With r²SCAN-D4/SMD//B3LYP-D4, we obtain for Si–N bond cleavage by HF together with H₃O⁺ in the silicon nitride cluster model Si(NH₂)₃-NH₂ in aqueous solution (3 further explicit waters, etchant at 1 mol/L, its parts already together, associative path) (remark: this method missed its lab check; ωB97M-V's Si-N barriers are far below those from measured etch rates) a Gibbs free energy barrier at 25 °C (largest rise from the reactants or any preceding minimum) of 33.8 kJ/mol and a log10 of the per-bond transition state theory rate in s⁻¹ at 25 °C with 1 M preformed etchant complex of 6.9. With HSE06 ΔSCF on r²SCAN+rVV10 geometries, we obtain for an F atom (bonded to Zr of the surface; accepting an H bond from O; one of 2 alike) of reacted F2 (split into 2 × F (on Zr)) on ZrO₂(1̄11) (monoclinic, hydroxylated, bridging OH at 4.5 nm⁻²) (coverage 0.75 per nm²) (remark: not checked against measurements; other products may be lower) a ΔE_B(F 1s) relative to F-bound F in F₂ gas of -8.33 eV. Calculations on the model's 28 Ta atoms bonded to six N in the electrode in a stack of TaN(001)–amorphous Al₂O₃–TaN(001) junction with O added at an areal density of 4.8 nm⁻² with PBEsol on r²SCAN geometries (remark: atoms' shifts narrowly missed their lab check; one small model of the interface; the stack has a lower, rebuilt form) yield an average initial-state shift of the tantalum 4f binding energy with respect to its mean value inside the electrode of -0.02 eV, a min. initial-state Ta 4f BE shift vs. the mean BE inside the electrode of -0.32 eV and a maximum initial-state Ta 4f binding energy minus the mean value inside the electrode of 0.48 eV. Calculations on a slab model of the orthorhombic Pbcn HfO₂ (111) surface (free-standing, 5 cation layers) (indexed on a 4.9 × 5.7 × 5.2 Å cell, bare) with r²SCAN+rVV10 (remark: not checked against measurements; the k-mesh can miss a band edge) yield an ionisation energy (mean of both faces) of 7.04 eV, a χ (mean of both faces) of 2.48 eV and a theoretical energy gap (counting any surface states) of 4.56 eV.